DFT results

| Crystal | Case | Functional | Remark | Infrared intensity per cell for polarization perpendicular to the surface [km/mol] |
|---|---|---|---|---|
| α-cristobalite SiO2(101) with 4.9 single silanols per nm² | band of the skeletal bend at C bonded to O and Ru (mixed with the skeletal bend at Ru bonded to seven C and O; the 3rd highest in wavenumber of 3 such; one mode per cell) at the reacting site after the step O-H* + RuCpEt(CO)2 → O-Ru(C5H5)(CO)2* + C2H6, 1.6 nm² cell | PBEsol | not checked against measurements; the product may have lower forms | 6.7 |